Crystal	Case	Functional	Remark	Result
SiOCH model surface of methylated a-SiO₂ (2.8 Si-CH₃/nm², 1.4 OH/nm²)	reaction Hacac → acac* + H* (by O-H scission, opening one of the surface's Si-O bonds; Hacac = acetylacetone (enol)), 1.45 nm² supercell	ωB97M-V//r2SCAN+rVV10	r2SCAN+rVV10 missed its lab check on barriers; a lower path may exist; one patch of a glass that a learned potential made; the slab may have a lower form	activation barrier (from the adsorbed state) 1.67 eV; transition-state energy (relative to the separated reactants) 0.80 eV
Si(111):H with one H per top Si	etch step (*Si)SiCl3 + Cl(g) → *Si• + SiCl4(g) (Cl• breaking the last Si-Si back bond; once the site has reacted with 2 HCl), 1.15 nm² surface cell	r2SCAN+rVV10	this method missed its lab check on barriers; a barrierless path may exist; its electronic state is in doubt; semilocal DFT tends to lower or remove radicals' barriers; the path was followed in a higher electronic state	activation barrier (from the adsorbed state) 0.30 eV; reverse barrier (from the adsorbed products) 3.07 eV